orthorhombic Rb2MgZnAu2Te4 (space group C222) | BLYP+D3(BJ) (remark: doubtful: it includes the strain energy of another functional's geometry) | mixing energy relative to RbMgAuTe2 and RbZnAuTe2 in the Cmme structure -2.946 meV/atom